[DFT (r2SCAN)] melt-quenched amorphous InGaZnO4 (quench rate 270 K/ps), O atom (bonded to 3 In and 1 Ga; 3.91 Å from the defect) at interstitial H (charge +1; as a hydroxyl; nearest metals In at 2.6 Å, In at 2.7 Å, In at 2.8 Å, Ga at 2.8 Å and Zn at 2.9 Å) (remark: not checked against measurements; a learned potential made the glass; includes a lasting rearrangement of the glass; without the cell's charged background, about 0.2 eV higher per unit of positive charge; with the core hole its sign may differ): initial-state O 1s core-level binding energy shift relative to the O average in the defect-free film = 0.24 eV, ΔEB(O 1s, initial state) with respect to the same site in the defect-free cell = -0.06 eV
[transition-state theory on rev-vdW-DF2//r2SCAN+rVV10] bare W(110), reaction Hf(NMe2)4 → C8H23HfN4* + H* (by C-H scission; Hf(NMe2)4 = tetrakis(dimethylamido)hafnium) at a full inhibitor layer of 2,2,6,6-tetramethyl-3,5-heptanedione (enol) (bound by Hthd → C11H19O2* + ½ H2; 1.3 per nm²), 1.48 nm² cell, gas at 10 Pa (remark: not checked against measurements; other bonds change too; with estimated vibrations): log10 of the rate constant of the reverse reaction in s⁻¹ at 250 °C = 5.2